crystal; space group; system; functional; remark; result
germanium telluride; R3m; polar rhombohedral structure, in compression along [10-10], other stresses relaxed; r²SCAN; past the first instability in r2SCAN; "ΔV/V0 at a compressive strain of 10% 1.7 %; ΔV/V0 at a compressive strain of 12% 4.1 %; ΔV/V0 at a compressive strain of 14% 5.1 %; ΔV/V0 at a compressive strain of 16% 5.3 %; ΔV/V0 at a compressive strain of 18% 4.9 %; ΔV/V0 at a compressive strain of 19% 4.1 %"
silicon carbide; F4̄3m; in compression along [100], other stresses relaxed; r²SCAN; -; "ΔV/V0 at a compressive strain of 0.8% -0.4 %; ΔV/V0 at a compressive strain of 2% -1.0 %; ΔV/V0 at a compressive strain of 4% -1.9 %; ΔV/V0 at a compressive strain of 6% -2.8 %; ΔV/V0 at a compressive strain of 8% -3.6 %; ΔV/V0 at a compressive strain of 10% -4.4 %"
ruthenium; P6₃/mmc; ordered substitutional alloy with Ca occupying 1/16 of the Ru sites, neutral Ru15Ca cell of symmetry P-6m2, in tension along [0001], other stresses relaxed; r²SCAN; run without spin, though a magnetic state lies lower at the highest stress; "volumetric strain at a tensile strain of 1% 0.5 %; volumetric strain at a tensile strain of 2.5% 1.3 %; volumetric strain at a tensile strain of 5% 2.7 %; volumetric strain at a tensile strain of 7.5% 4.2 %; volumetric strain at a tensile strain of 10% 5.7 %; volumetric strain at a tensile strain of 12.5% 7.2 %"
platinum dialuminide; Fm3̄m; fluorite-type structure, under a constant hydrostatic tension of 2 GPa, in tension along [111], other stresses relaxed, stress and strain counted from the hydrostatic state; r²SCAN; past the first instability in r2SCAN; "volumetric strain at a tensile strain of 17.5% 4.3 %; volumetric strain at a tensile strain of 20% 4.9 %; volumetric strain at a tensile strain of 22.5% 5.5 %; volumetric strain at a tensile strain of 25% 6.6 %; volumetric strain at a tensile strain of 27.5% 7.9 %; volumetric strain at a tensile strain of 30% 9.5 %"